DFT results

[r2SCAN ΔSCF on r2SCAN+rVV10 geometries] α-cristobalite SiO2(101) with 4.9 single silanols per nm², F atom (in CF2; bonded to C; one of 2 alike) of reacted CF2 (turned into CHF2O (with OH from the slab, on Si)), coverage 0.61 per nm² (remark: not checked against measurements; other products may be lower): F 1s core-electron binding energy shift (ΔCEBE) relative to F bound to C in an isolated CF₂ molecule = -3.04 eV, initial-state contribution to the F 1s core-level shift relative to F bonded to C in gas-phase CF₂ = -1.71 eV, final-state effect on the F 1s core-electron binding energy shift from F bonded to C in gaseous CF₂ = -1.33 eV
[r2SCAN ΔSCF on r2SCAN+rVV10 geometries] amorphous Al2O3 with 7.2 OH per nm², F atom (bonded to Mo; accepting an H bond from O; F-Mo 1.89 Å; one of 4 alike) of intact adsorbed MoF6, coverage 0.90 per nm² (remark: not checked against measurements; one small patch, and a learned potential made the glass; the surface is metastable, as it has a lower form; includes a rearrangement of the slab; at best metastable, as a reacted form is lower; a bond of the surface opens): F 1s core-electron binding energy shift (ΔCEBE) relative to F bound to Mo in an isolated MoF₆ molecule = -3.04 eV, initial-state contribution to the F 1s core-level shift relative to F bonded to Mo in gas-phase MoF₆ = -2.04 eV, final-state effect on the F 1s core-electron binding energy shift from F bonded to Mo in gaseous MoF₆ = -1.00 eV